Computed values

| crystal | case | functional | remark | gallium-69 contact hyperfine constant [MHz] | axial hyperfine coupling constant b of ⁶⁹Ga (with A∥ = a + 2b) [MHz] |
|---|---|---|---|---|---|
| hexagonal GaN | complex formed by Fe at the Ga position and In at the Ga position, charge 0, spin 5/2, about Cs symmetry, nucleus: Ga with 4 N at 1.93 to 1.96 Å, 3.22 Å from the atom with the most spin, mean of 2 alike | r2SCAN on HSE06 geometries | the isotropic part lacks core polarization; in a test radical the isotropic part was over 25% off the all-electron value | 6.49 | 1.26 |